First-principles data

Q: What does HSE06 give for the V_Ti–V_O complex in anatase titania (I4_1/amd, no. 141) (most stable configuration of each charge state) (remark: not checked against measurements)?
A: The change in formation energy at -1% strain under uniaxial stress along [100] in the most favourable orientation (charge -2, Fermi level at the valence band top) is 84 meV.